DFT results

r²SCAN+U run on K6Mn6Ni5O23 (#1) finished: calculated electronic band gap = 0.95 eV
r²SCANh run on CrMg3S4 (#140) finished: calculated electronic band gap = 0.34 eV
r²SCAN+U run on ordered W0.5Mo0.5F3 (#53) finished: calculated electronic band gap = 3.52 eV
HSE06 run on C2LiNSr (#1) finished: calculated electronic band gap = 3.39 eV
HSE06 run on Na2Se2Sn (#164) finished: calculated electronic band gap = 1.40 eV
PBE run on Cs3CoBr5 (I4/mcm) finished: calculated electronic band gap = 1.15 eV
r²SCAN+rVV10 run on BrLaP (#12) finished: calculated electronic band gap = 0.45 eV
r²SCAN+rVV10 run on Cl3CrK (#62) finished: calculated electronic band gap = 0.00 eV
r2SCAN run on Bi4Na11 (#215) finished: calculated electronic band gap = 0.00 eV
HSE06 run on BaAuP (P63/mmc) finished: calculated electronic band gap = 0.00 eV
HSEsol run on Br6FrGeTl (#216) finished: calculated electronic band gap = 1.83 eV
DD-r²SCANH with spin-orbit coupling run on AsClHfO4 (#129) finished: calculated electronic band gap = 7.79 eV
r2SCAN run on MoTa4W4 (#164) finished: calculated electronic band gap = 0.00 eV
r²SCAN+rVV10 run on CsBiTiS4 (P21) finished: calculated electronic band gap = 2.27 eV
r2SCAN run on B2Nb2Si (#194), spin-paired calculation finished: calculated electronic band gap = 0.00 eV
HSE06 run on RbNaTe (P4/nmm) finished: calculated electronic band gap = 2.74 eV
r2SCAN run on CsH2P (#63) finished: calculated electronic band gap = 1.95 eV
r2SCAN run on IrNb (#123) finished: calculated electronic band gap = 0.00 eV [experiment: IrNb (phase not stated): band gap = 0 eV (a metal, no gap)]
HSE06 run on CrKSe (#63) finished: calculated electronic band gap = 2.35 eV
r²SCAN+rVV10 run on Br4F2Rb2Ti (#139) finished: calculated electronic band gap = 1.77 eV
HSE06 run on CrO (R-3m) finished: calculated electronic band gap = 0.15 eV
HSE06 run on I6SnSr2 (#164) finished: calculated electronic band gap = 2.38 eV
HSE06 run on Rb2Te3 (#62) finished: calculated electronic band gap = 1.40 eV
PBE run on Cu2HfLi2Se4 (#16) finished: calculated electronic band gap = 1.73 eV